Calculated properties

Crystal, Symmetry, Case, Method, Remark, Result
PbAlPd2, "P21/c, no. 14", -, vdW-DF3-opt1, -, DOS near EF (about ±0.4 eV) 0.347 states/eV per atom
Al7Co2Mn2, "C2/m, no. 12", -, r²SCAN, -, DOS near EF (about ±0.4 eV) 0.378 states/eV per atom; spin polarization near EF -21.77 %; largest local spin magnetic moment μ_spin 2.640 μB
W2V2S5Te3, Pm, -1.5% biaxial strain in the (100) plane, rev-vdW-DF2, -, DOS near EF (about ±0.4 eV) 0.578 states/eV per atom; strain-induced change in total energy 3.188 meV/atom; avg. in-plane stress (+ = tension) -1.605 GPa
PtPd7Co, "Imm2, no. 44", alternating spin-up and spin-down (001) planes, r²SCAN, -, DOS near EF (about ±0.4 eV) 1.194 states/eV per atom; largest local spin magnetic moment μ_spin 2.379 μB
CrZrSi4C6, "Pmm2, no. 25", -, SCAN, -, DOS near EF (about ±0.4 eV) 0.138 states/eV per atom; spin polarization near EF 61.52 %; largest local spin magnetic moment μ_spin 2.096 μB
Pb2Sr3Ba3SbGe3, "C2, no. 5", -, GGA-PBEsol, -, DOS near EF (about ±0.4 eV) 0.544 states/eV per atom; Hill shear modulus 20.56 GPa; Young's modulus E in the Hill approximation 51.15 GPa; Poisson's ratio (Voigt–Reuss–Hill average) 0.244; longitudinal sound speed in the polycrystalline material 3.204 km s⁻¹; polycrystalline shear wave velocity 1.864 km s⁻¹
Pd4CuAgSn2, P4/nmm, at 8 GPa, TM, -, DOS near EF (about ±0.4 eV) 0.385 states/eV per atom
Al2RhNiRu2, "P4mm, no. 99", under 5 GPa pressure, GGA-PBEsol, -, DOS near EF (about ±0.4 eV) 0.859 states/eV per atom
MoFe2, "P63/mmc, no. 194", -, GGA-PBEsol, doubtful, DOS near EF (about ±0.4 eV) 1.229 states/eV per atom; spin polarization near EF 9.72 %; largest local spin magnetic moment μ_spin 1.018 μB
In3NAsSb, "Cm, no. 8", "Cm-ordered, unlike-pair fraction 67%", GGA-PBEsol, -, DOS near EF (about ±0.4 eV) 0.198 states/eV per atom; total energy with respect to the Cm configuration with 33% unlike-atom pairs -71.03 meV/atom
TaCa2O3, "C2/m, no. 12", -, r²SCAN, "doubtful: a missing or small moment may come from starting with too little spin, or none", DOS near EF (about ±0.4 eV) 0.351 states/eV per atom
Mn2Pd12BiSb, I4/mmm, spins alternating (101) planes, MS0, -, DOS near EF (about ±0.4 eV) 0.676 states/eV per atom; largest local spin magnetic moment μ_spin 4.250 μB